Computed values

Crystal & Symmetry & Case & Method & Remark & Result \\
\hline
V4N & Pm-3m & - & DFT (PBEsol) & - & unit cell dimension a 3.884 Å; crystal density 6.172 g/cm³; average nearest-neighbor distance 2.103 Å; mean bond length at the V site for 2-fold coordination 2.143 Å \\
ordered HgSe0.4Te0.6(100) surface & I-4m2 & 6.8 Å film & HSE06 hybrid DFT & - & calculated bandgap 1.2 eV \\
HfTeSe4 & C2/m & two-dimensional (2D) nanosheet, 2 layers & HSE03+SOC & doubtful & conduction-band effective mass 0.16 m0 \\
Zr2PdAl(110) surface & P4/mmm & 6.4 Å film & HSE06 hybrid DFT & - & calculated bandgap 0.0 eV \\
TiNb2Sb & P42/mmc & tin dopant on an antimony site, 1 in 8 & HSE06 hybrid DFT & - & ΔE_sub 0.6 eV \\
RaS2 & C2/c & arsenic dopant on a sulfur site, 1 in 16 & r2SCAN meta-GGA & - & total spin moment ms of the cell 1 μB; largest on-site spin moment 0.283 μB \\
CoGe(001) surface & Pnma & 6.0 Å film & optB86b-vdW & - & electronic density of states near the Fermi level (within about 0.2 eV) 0.694 states/eV per atom \\
Ti3Rh4Au & R-3m & - & DFT (PBEsol) & - & ΔEf -0.7 eV/atom \\
Zr3TaN2 & Cmcm & neutral nitrogen vacancy (next to 1 Ta and 5 Zr), 24-atom cell, from the pure elements & r2SCAN meta-GGA & - & formation energy 4.2 eV \\
Ti2Al(10-10) surface & P63/mmc & 15.6 Å film & DFT-LDA & doubtful: it includes the strain energy of another functional's geometry & surface energy σ 2.5 J m⁻² \\
LaCe2Fe3Ge9 & Fmm2 & - & PET-OMat-S (machine-learned potential) & - & V/N 19 Å3/atom \\
In3Ga3As5Sb & Pmm2 & zinc dopant on an indium site (next to 4 As), 1 in 6 & HSE06 hybrid DFT & doubtful & ΔE_sub 0.7 eV \\